* Ba₃Mg₂Zn in P4/mmm, no. 123, (110) face, 11.6 Å thin film: r²SCAN γ_surf 0.4 J/m²
* WMo₂S₆ in Cm, no. 8, freestanding sheet, number of layers: 2: rVV10 hole effective mass m_h* harmonically averaged over directions 1.124 m₀
* WRh3 in P63/mmc, Cr substituting for W, 1 in 6: r²SCAN lattice parameter along the a axis 5.455 Å, unit-cell edge length c 4.339 Å, mean dopant-site bond length (CN = 12) 2.713 Å, relative change in volume per atom -0.429 %
* MnPdTe in R3m, Cd substituting for Mn, 1 in 8: GGA-PBEsol lattice parameter along the a axis 4.411 Å, unit-cell edge length c 10.85 Å, mean dopant-site bond length (CN = 4) 2.754 Å, relative change in volume per atom 1.361 %